a-InGaZnO4 (low density, 5.53 g/cc), Zn atom (bonded to 4 O at 1.87 to 2.10 Å), defect-free, quenched sample 1
functional: r²SCAN with semicore states
remark: such values missed their lab check; a learned potential made the glass; the sign means little, as η is near 1
quadrupole coupling C_Q of ⁶⁷Zn: 27.5 MHz